| Formula | Space group | Case | Functional | E_f [eV per atom] |
|---|---|---|---|---|
| CuHg2BSe4 | I-42m | - | r2SCAN+rVV10 | -0.16 |
| Mn2Ni5Ge | P4/mmm | - | r²SCAN | -0.23 |
| cubic perovskite BaNbO3 | Pm-3m | - | HSE | -2.90 |
| FeV2Se5 | P-1 | - | r2SCAN+rVV10 | -0.72 |
| Li6V2O7 | C2/c | - | r2SCAN+rVV10 | -2.44 |
| Sr2GaIrO6 | C2/m | - | r²SCAN | -2.14 |
| Zr30Nb6C35Cl | Cm | no spin | r²SCAN | -0.96 |
| Cu4FeGe2S7 | C2 | - | r²SCAN | -0.45 |
| U16Co24Si7 | P-3m1 | no spin | r²SCAN | -0.29 |
| ordered Cd0.2Zn0.8Se | I-4m2 | - | r2SCAN+rVV10 | -0.80 |
| PbZn26S27 | F-43m | - | r2SCANh | -0.98 |
| stannite Cu2CdSnSe4 | I-42m | - | GGA-PBEsol | -0.34 |